formula, system, functional, remark, result
gaseous RhMe3, name: trimethylrhodium, ωB97M-V without VV10//ωB97X-D3(BJ), not checked against measurements, mean static electronic polarizability volume α′ 12.3 Å³
gas-phase reaction RuCp(dmpd) → RuCp + dmpd, "dmpd: 2,4-dimethylpentadienyl", ωB97M(2)//PBE0-D3(BJ), not checked against measurements; far from the other functionals, bond strength as the dissociation enthalpy at T = 298 K 557.6 kJ mol⁻¹